Computed values

DFT-LDA predicts that Lu2ScSn3O6 in C2/m has a density of states N(E) averaged over approximately E_F ± 0.4 eV of 0.128 states/eV per atom.
HSE predicts that SnPbSi2CGe3 in Cm has a density of states N(E) averaged over approximately E_F ± 0.4 eV of 0.065 states/eV per atom and a mixing enthalpy with respect to Cm Sn2Si2CGe3 and Cm Pb2Si2CGe3 of 17.46 meV per atom.
r2SCAN+rVV10+SOC predicts that trigonal Ga3N2As in #156 ((10-10) biaxial strain, ε_∥ = +2%, ε_⊥ = 0) has a density of states N(E) averaged over approximately E_F ± 0.4 eV of 0.089 states/eV per atom, an energy difference ΔE with respect to the unstrained lattice of 10.63 meV per atom and a mean biaxial stress (tension positive) of 5.564 GPa.
DFT-LDA gives hexagonal Ta3AlB8 in #191 (same cell size and shape as Mg3AlB8) a density of states N(E) averaged over approximately E_F ± 0.4 eV of 0.239 states/eV per atom.
r²SCAN predicts that trigonal ordered HfS0.5Se1.25Te0.25 in #156 has a density of states N(E) averaged over approximately E_F ± 0.4 eV of 0.175 states/eV per atom.
HSE predicts that orthorhombic LaAg2ZnIn in #63 has a density of states N(E) averaged over approximately E_F ± 0.4 eV of 0.469 states/eV per atom.
GGA-PBEsol gives orthorhombic Ta4Pt in #69 a density of states N(E) averaged over approximately E_F ± 0.4 eV of 0.995 states/eV per atom.
GGA-PBEsol predicts that Sr4Mn4Sn3Ge in I4mm (remark: not the ground state) has a density of states N(E) averaged over approximately E_F ± 0.4 eV of 0.832 states/eV per atom, a spin polarisation near the Fermi level of -21.05 % and a highest spin moment of any atom of 3.467 Bohr magnetons.
HSE predicts that monoclinic ordered La2P0.5Sb0.5Bi in #10 has a density of states N(E) averaged over approximately E_F ± 0.4 eV of 0.116 states/eV per atom.
r²SCAN gives monoclinic Zr3C in #12 a density of states N(E) averaged over approximately E_F ± 0.4 eV of 0.788 states/eV per atom.
optB88-vdW predicts that rhombohedral Ti7TaC4 in #160 has a density of states N(E) averaged over approximately E_F ± 0.4 eV of 0.615 states/eV per atom.
GGA-PBEsol gives tetragonal Ir3Si in #140 a density of states N(E) averaged over approximately E_F ± 0.4 eV of 0.584 states/eV per atom.